We ran DFT-PBEsol on CeGdNiZn₃ [No. 25] (1 + 1 superlattice) and found that its mean nearest-neighbour (NN) distance of cerium for a coordination number of 14 is 3.097 Å.